With vdW-DF2, we obtain for β-Sn3N4 (P63 before optimization) (remark: doubtful: it includes the strain energy of another functional's geometry) a total energy with respect to the P63/m structure of -0.01 meV/atom.
Calculations on Mg2PTe2 (space group P6_3/mmc, No. 194) with optB88-vdW yield a calculated VBM–CBM gap of 0.00 eV.